First-principles data

Q: What does ωB97M-V/SMD//B3LYP-D4 give for the aqueous cleavage of the Si-O bond of Si(CH3)3-OSiH3 (a cluster model of a low-k organosilicate) by H2O2 (keeping its O-O bond) (3 additional explicit water molecules, 1 M etchant, associative mechanism) (remark: this method missed its lab check)?
A: The ΔE$_{elec}$ of the reactant complex vs. separated reactants is -27.2 kJ/mol, the E$_{elec}$ rel. to isolated reactants (TS1, Si-O formation, 2 × H transfer) is 75.5 kJ/mol, the E$_{el}$(adduct intermediate) − E$_{el}$(separated reactants) is 73.9 kJ/mol, the electronic energy of TS2 (Si–O bond cleavage and 2 H transfers) relative to separated reactants is 75.2 kJ/mol and the electronic energy of the product complex relative to the isolated reactants is -6.7 kJ/mol.